Computed values

ordered AlP₀.₂Sb₀.₈ (R3m, no. 160) by DFT-LDA => V/N 27.0 Å³ per atom
BeCuF4 (P21/c) by DFT (PBEsol) => V/N 9.4 Å³ per atom
Na3BiS4 (I-43m) by r²SCANh => V/N 23.3 Å³ per atom
SrBi2S6 (P-31m), +2% uniaxial strain along [1-100] by mBEEF => V/N 28.7 Å³ per atom